First-principles data

r²SCANh predicts that Ca₇MgSi₄ (space group P4̄3m) (remark: doubtful: it includes the strain energy of another functional's geometry) has an alloy formation enthalpy from the Fm3̄m parent compounds Mg₂Si and Ca₂Si of 20.46 meV/atom.